PBEsol predicts that an O_{C} center (site 1 of 2) in Ti₅V₂C₃ (space group R3̄m, no. 166) (site fraction 1/12) (remark: doubtful: the cells may differ in a second way, such as a distortion that only some of them made, so their differences needn't come from the stated change) has a density of states within about 0.4 eV of the Fermi energy of 0.817 states/eV per atom.